First-principles data

Within r2SCAN, Cl on O's site next to F on O's site in alpha-Al2O3 (R-3c) (charge 0) (remark: such values missed their lab check) is found to have an initial-state ΔEB(O 1s) w.r.t. perfect crystal (one atom at r = 3.3 Å from defect center, higher-valued of 2 site types at this r) of -0.03 eV, an initial-state ΔEB(O 1s), defective minus perfect crystal, for a single atom 3.6 Å from the defect centre (lower signed value of 2 site types there) of -0.54 eV, an initial-state ΔEB(O 1s) w.r.t. perfect crystal (one atom at r = 3.6 Å from defect center, higher-valued of 2 site types at this r) of 0.21 eV and an O 1s binding energy shift relative to defect-free bulk in the initial-state approximation (single atom 5.5 Å from the defect centre) of 0.38 eV.

A Vac_In-Zr_In pair in c-In2O3 (charge state -2, on the In site with 6 O neighbors at 2.18 Å and the In site with 6 O neighbors at 2.13–2.23 Å) was studied in r2SCAN (remark: such values missed their lab check), where its O 1s binding energy shift relative to defect-free bulk in the initial-state approximation (single atom 1.5 Å from the defect centre) equals -1.07 eV, its O 1s binding energy shift relative to defect-free bulk in the initial-state approximation (single atom 1.6 Å from the defect centre) equals -1.22 eV, its O 1s binding energy shift relative to defect-free bulk in the initial-state approximation (single atom 2.8 Å from the defect centre) equals -1.50 eV, its initial-state ΔEB(O 1s), defective minus perfect crystal, for a single atom 2.9 Å from the defect centre (lower signed value of 2 site types there) equals -0.71 eV, its initial-state ΔEB(O 1s) w.r.t. perfect crystal (one atom at r = 2.9 Å from defect center, higher-valued of 2 site types at this r) equals -0.65 eV and its O 1s binding energy shift relative to defect-free bulk in the initial-state approximation (single atom 3.1 Å from the defect centre) equals -1.51 eV.

An O_i-Si_Hf pair in ordered Hf0.5Zr0.5O2 (Pc) (ferroelectric orthorhombic phase with alternating (001) planes of Hf and Zr, q = +2, at the O site neighboring 2 Hf at 2.13–2.25 Å and 2 Zr at 2.13–2.26 Å) was studied in r2SCAN (remark: such values missed their lab check), where its O 1s binding energy shift relative to defect-free bulk in the initial-state approximation (single atom 0.8 Å from the defect centre) equals 3.29 eV, its O 1s binding energy shift relative to defect-free bulk in the initial-state approximation (single atom 1.8 Å from the defect centre) equals 2.51 eV, its initial-state ΔEB(O 1s), defective minus perfect crystal, for a single atom 2.3 Å from the defect centre (lower signed value of 2 site types there) equals -0.15 eV, its initial-state ΔEB(O 1s) w.r.t. perfect crystal (one atom at r = 2.3 Å from defect center, higher-valued of 2 site types at this r) equals 2.85 eV, its O 1s binding energy shift relative to defect-free bulk in the initial-state approximation (single atom 2.7 Å from the defect centre) equals 0.91 eV and its O 1s binding energy shift relative to defect-free bulk in the initial-state approximation (single atom 2.9 Å from the defect centre) equals 0.29 eV.

A Vac_O-N_O pair in baddeleyite (ZrO2) (charge state -1, at the O site coordinated by 4 Zr at 2.15–2.27 Å) was studied in r2SCAN (remark: such values missed their lab check), where its O 1s binding energy shift relative to defect-free bulk in the initial-state approximation (single atom 2.8 Å from the defect centre) equals -0.14 eV, its initial-state ΔEB(O 1s), defective minus perfect crystal, for a single atom 2.9 Å from the defect centre (lower signed value of 2 site types there) equals -0.32 eV, its initial-state ΔEB(O 1s) w.r.t. perfect crystal (one atom at r = 2.9 Å from defect center, higher-valued of 2 site types at this r) equals -0.11 eV, its initial-state ΔEB(O 1s), defective minus perfect crystal, for a single atom 3.0 Å from the defect centre (lower signed value of 2 site types there) equals -0.16 eV, its initial-state ΔEB(O 1s) w.r.t. perfect crystal (one atom at r = 3.0 Å from defect center, higher-valued of 2 site types at this r) equals -0.03 eV and its O 1s binding energy shift relative to defect-free bulk in the initial-state approximation (single atom 3.1 Å from the defect centre) equals -0.19 eV.